Formula & Symmetry & System & Functional & Remark & Result \\
\hline
Ti2Sn & P6_3/mmc & - & r2SCAN & - & DOS near E_F (about ±0.4 eV) 0.732 states/eV per atom \\
Ta2AsP & Imm2 & - & PBE & - & DOS near E_F (about ±0.4 eV) 0.205 states/eV per atom \\
Bi2AlRuO6 & R3 & 1 + 1 superlattice & r2SCAN & doubtful & DOS near E_F (about ±0.4 eV) 0.315 states/eV per atom; DOS spin polarization near E_F -91.69 % \\
TiW2 & Fmmm & - & PBE & - & DOS near E_F (about ±0.4 eV) 0.937 states/eV per atom \\